First-principles data

When orthorhombic KSrMnO$_4$ (No. 19) is calculated with r²SCAN+U, the opposite-spin valence band edge below the VBM is 1.15 eV and the opposite-spin CBM relative to the overall CBM is 0.85 eV.